Computed values

crystal & space group & method & cell volume per atom [Å^3/atom] \\
\hline
PaPd6Sn & Fm-3m & r2SCAN meta-GGA & 17 \\
Ti5Ta2Ir2C6 & R-3m & r2SCAN meta-GGA & 11 \\